Calculated properties

compound  space group  system  method  remark  E_ads per N atom (vs. ½ N2, negative = exothermic, ZPE excluded) [eV]
Mo  Im-3m  free-standing 2.9 nm thick (110) film, 13 atomic layers, with 7.1 N atoms/nm² adsorbed in an ordered layer on the top face  RPBE on rescaled r²SCAN geometries  not checked against measurements  -1.23